Computed values

At the r²SCAN level, La5GaSn2 (I4/mcm) shows a maximum atomic magnetic moment μ_max of 0.35 μB, a spontaneous magnetization of 0.12 T, an unsigned degree of spin polarisation at E_F of 44 % and a magnetic energy difference ΔE = E_other − E_FM (lowest-energy other order) of 7 meV per magnetic atom.
According to r2SCAN+D4, NbTe5 (P21/m) (remark: the magnetic order is undecided) has a maximum atomic magnetic moment μ_max of 0.36 μB, a spontaneous magnetization of 0.01 T, an unsigned degree of spin polarisation at E_F of 1 % and a magnetic energy difference ΔE = E_other − E_FM (lowest-energy other order) of -4 meV per magnetic atom.
At the HSE level, Ba8La15TiO32 (C2/m) (remark: the magnetic order is undecided) shows a maximum atomic magnetic moment μ_max of 0.71 μB and a spontaneous magnetization of 0.01 T.
At the r²SCAN level, Co3Ni5 (P2/m) shows a maximum atomic magnetic moment μ_max of 2.02 μB, a spontaneous magnetization of 1.26 T, an unsigned degree of spin polarisation at E_F of 69 % and a magnetic energy difference ΔE = E_other − E_FM (lowest-energy other order) of 79 meV per magnetic atom.
At the r2SCAN+rVV10 level, Sr2YCu3O7 (Pmmm) shows a maximum atomic magnetic moment μ_max of 0.37 μB, a spontaneous magnetization of 0.00 T, an unsigned degree of spin polarisation at E_F of 0.00 % and a magnetic energy difference ΔE = E_other − E_FM (lowest-energy other order) of -17 meV per magnetic atom.
At the r2SCAN+U+rVV10 level, Cu8MnV7O32 (Cm) (remark: the magnetic order is undecided) shows a maximum atomic magnetic moment μ_max of 2.37 μB, a spontaneous magnetization of 0.05 T and a magnetic energy difference ΔE = E_other − E_FM (lowest-energy other order) of 0.0 meV per magnetic atom.
At the r²SCAN level, TiMnFe4 (F-43m) shows a maximum atomic magnetic moment μ_max of 3.64 μB, a spontaneous magnetization of 1.71 T, an unsigned degree of spin polarisation at E_F of 70 % and a magnetic energy difference ΔE = E_other − E_FM (lowest-energy other order) of 136 meV per magnetic atom.
According to r²SCAN, K3Mn2O8 (R-3m) (remark: the magnetic order is undecided) has a maximum atomic magnetic moment μ_max of 0.42 μB, a spontaneous magnetization of 0.06 T and a magnetic energy difference ΔE = E_other − E_FM (lowest-energy other order) of 3 meV per magnetic atom.